First-principles data

amorphous In-Ga-Zn oxide (In:Ga:Zn = 1:3:6), O atom (bonded to 1 In and 3 Zn at 1.90 to 2.21 Å), defect-free, quenched sample 8
functional: HSE06 on r²SCAN geometries
remark: such values missed their lab check; a learned potential made the glass
NQCC C_Q for ¹⁷O: -2.80 MHz

indium gallium oxide (amorphous, 1 In per 2 Ga), O atom (bonded to 1 In and 2 Ga; 3.20 Å from the defect) at an O vacancy (charge 0; the missing O was bonded to 2 In and 1 Ga; nearest metals In at 1.8 Å, Ga at 1.8 Å, In at 2.5 Å, Ga at 3.6 Å and Ga at 3.6 Å)
functional: LAK on r²SCAN geometries
remark: such values missed their lab check; a learned potential made the glass
NQCC C_Q for ¹⁷O: -3.93 MHz